{"compound": "C18H16CdN14O2", "space_group": "P-1, No. 2", "method": "r²SCAN+rVV10", "elastic constant C24 [GPa]": 27.6, "elastic constant C25 [GPa]": 4.1, "elastic constant C26 [GPa]": -1.9, "elastic constant C34 [GPa]": 24.5, "elastic constant C35 [GPa]": 7.6, "elastic constant C36 [GPa]": 4.8}
{"compound": "Ti2O2F3", "space_group": "Cc", "method": "r²SCAN+U", "rigidity modulus [GPa]": 53.4, "E [GPa]": 137, "negative ratio of transverse to axial strain": 0.29, "density ρ [g cm⁻³]": 3.81, "bulk modulus under hydrostatic loading [GPa]": 104, "elastic anisotropy index Aᵁ": 1.6}
{"compound": "IrAuIn4", "space_group": "P4/mmm, No. 123", "method": "r²SCAN", "iridium 5d occupation number per atom": 8.2, "EF-referenced center of mass of the occupied Ir 5d partial DOS [eV]": -2.40, "gold 5d occupation number per atom": 9.5, "EF-referenced center of mass of the occupied Au 5d partial DOS [eV]": -5.33, "indium 5s occupation number per atom": 1.1, "EF-referenced center of mass of the occupied In 5s partial DOS [eV]": -5.85}
{"compound": "RbTl2GeS3", "space_group": "C2/m", "method": "r²SCAN+rVV10", "volume [Å³/atom]": 29}